DFT results

Q: What does DD-PBE0 on HSE06 geometries give for the (Si$_\text{Al}$–Cl$_\text{O}$) defect complex in α-Al$_{2}$O$_{3}$ (charge +1, spin 1/2, about C1 symmetry, nucleus: Si with 3 O at 1.68 to 1.73 Å and 1 Cl at 2.38 Å, part of the defect and with the most spin) (remark: this charge is never the stable one; the isotropic part lacks core polarization)?
A: The isotropic hyperfine constant a(²⁹Si) is -2295 MHz and the b(²⁹Si) (A∥ = a + 2b) is -52.8 MHz.

Task: estimate the HSE06 hybrid DFT result for a vanadium dopant on a Si site in 4H-CSi (P6$_{3}$mc) (4H polytype, charge -1, spin 1, on the quasi-cubic site of Si, about C3v symmetry, nucleus: Si with 4 C at 1.85 to 1.91 Å, 3.05 Å from the atom with the most spin, mean of 3 alike) (remark: the isotropic part lacks core polarization).
Answer: isotropic hyperfine constant a(²⁹Si) -16.6 MHz and b(²⁹Si) (A∥ = a + 2b) -0.90 MHz

Task: estimate the DD-PBE0 on HSE06 geometries result for the (Li$_\text{i}$–Pt$_\text{Si}$) defect complex in Si (charge 0, spin 1/2, about C1 symmetry, nucleus: Si with 4 Si at 2.35 to 2.36 Å, 3.86 Å from the atom with the most spin, mean of 2 alike) (remark: the ground state is unsure; the isotropic part lacks core polarization).
Answer: isotropic hyperfine constant a(²⁹Si) -22.3 MHz and b(²⁹Si) (A∥ = a + 2b) -3.45 MHz

Task: estimate the HSE06 hybrid DFT result for Mn on Si's site in Si2N2O (Cmc21) (charge -1, spin 2, about C1 symmetry, nucleus: Si with 1 O at 1.64 Å and 3 N at 1.67 to 1.74 Å, 3.13 Å from the atom with the most spin) (remark: the isotropic part lacks core polarization).
Answer: isotropic hyperfine constant a(²⁹Si) -4.72 MHz and b(²⁹Si) (A∥ = a + 2b) -0.53 MHz

Task: estimate the r²SCAN on HSE06 geometries result for the Pd$_\text{Si}$ defect in zinc-blende Si$_{0.5}$Ge$_{0.5}$ (an ordered alloy, charge -1, spin 1/2, about C1 symmetry, nucleus: Si with 4 Ge at 2.39 to 2.41 Å, 3.91 Å from the atom with the most spin) (remark: not the lowest state that a search found; the ground state is unsure; sensitive to the k-mesh; rough, as it's sensitive to the k-mesh; the isotropic part lacks core polarization).
Answer: isotropic hyperfine constant a(²⁹Si) -28.9 MHz and b(²⁹Si) (A∥ = a + 2b) -3.16 MHz

Q: What does r²SCAN on HSE06 geometries give for La on Zr's site next to interstitial H in ZrSiO4 (I41/amd) (charge +1, spin 1/2, about C1 symmetry, nucleus: Si with 4 O at 1.61 to 1.67 Å, 2.99 Å from the atom with the most spin) (remark: this charge is never the stable one; the isotropic part lacks core polarization)?
A: The isotropic hyperfine constant a(²⁹Si) is 14.1 MHz and the b(²⁹Si) (A∥ = a + 2b) is -0.47 MHz.

Q: What does PBEsol on HSE06 geometries give for the (V$_\text{B}$–Si$_\text{B}$) defect complex in h-BN (P6$_{3}$/mmc) (at the measured lattice, charge -1, spin 1/2, about C1 symmetry, nucleus: Si with 4 N at 1.64 to 1.92 Å, part of the defect, 4.01 Å from the atom with the most spin) (remark: the isotropic part lacks core polarization)?
A: The isotropic hyperfine constant a(²⁹Si) is 0.42 MHz and the b(²⁹Si) (A∥ = a + 2b) is 0.38 MHz.

Q: What does r²SCAN on HSE06 geometries give for the (Cu$_\text{i}$–Zr$_\text{Si}$) defect complex in alpha-quartz O$_{2}$Si (P3$_{2}$21) (charge 0, spin 1/2, about C1 symmetry, nucleus: Si with 4 O at 1.59 to 1.62 Å, 4.74 Å from the atom with the most spin) (remark: this charge is never the stable one; the isotropic part lacks core polarization)?
A: The isotropic hyperfine constant a(²⁹Si) is -7.39 MHz and the b(²⁹Si) (A∥ = a + 2b) is -0.39 MHz.

Task: estimate the r²SCAN on HSE06 geometries result for the Tc$_\text{Si}$ defect in β-N$_{4}$Si$_{3}$ (charge 0, spin 1/2, about Cs symmetry, nucleus: Si with 4 N at 1.70 to 1.74 Å, 3.01 Å from the atom with the most spin, mean of 2 alike) (remark: the isotropic part lacks core polarization).
Answer: isotropic hyperfine constant a(²⁹Si) 4.56 MHz and b(²⁹Si) (A∥ = a + 2b) -0.59 MHz

Q: What does HSE06 hybrid DFT give for the (La$_\text{Hf}$–F$_\text{O}$) defect complex in hafnon (HfO$_{4}$Si) (charge -1, spin 1/2, about Cs symmetry, nucleus: Si with 4 O at 1.64 to 1.68 Å, 2.87 Å from the atom with the most spin) (remark: this charge is never the stable one; the isotropic part lacks core polarization)?
A: The isotropic hyperfine constant a(²⁹Si) is -31.9 MHz and the b(²⁹Si) (A∥ = a + 2b) is -8.87 MHz.

Q: What does PBEsol on HSE06 geometries give for the (V$_\text{As}$–Si$_\text{Ga}$) defect complex in AsGa (charge +1, spin 1/2, about Cs symmetry, nucleus: Si with 3 As at 2.39 Å, part of the defect and with the most spin) (remark: this charge is never the stable one; the isotropic part lacks core polarization)?
A: The isotropic hyperfine constant a(²⁹Si) is -473 MHz and the b(²⁹Si) (A∥ = a + 2b) is -33.2 MHz.